Calculated properties

## SnO2 (P42/mnm) with Ti on 3.12% of the Sn sites (8.6×10²⁰ cm⁻³), periodic array of neutral dopants, at the undoped r2SCAN lattice, no spin-orbit coupling
r²SCAN results
remark: not checked against measurements
mean energy of the third-lowest Ti d level in the conduction band (above the valence band edge): 5.30 eV
bottom of the third-lowest Ti d level in the conduction band (above the valence band edge): 5.13 eV
top of the third-lowest Ti d level in the conduction band (above the valence band edge): 5.42 eV
filling of the third-lowest Ti d level in the conduction band: 0.0 %
share on Ti of the third-lowest Ti d level in the conduction band: 37 %

## ZnO:Ti (P63mc, [Ti] = 1.2×10²¹ cm⁻³, 2.78% of Zn sites), neutral dopants in a periodic supercell, undoped r2SCAN lattice parameters, without SOC
LAK on r2SCAN geometries results
remark: not checked against measurements
mean energy of the third-lowest Ti d level in the conduction band (above the valence band edge): 4.13 eV
bottom of the third-lowest Ti d level in the conduction band (above the valence band edge): 3.71 eV
top of the third-lowest Ti d level in the conduction band (above the valence band edge): 4.45 eV
filling of the third-lowest Ti d level in the conduction band: 0.0 %
share on Ti of the third-lowest Ti d level in the conduction band: 59 %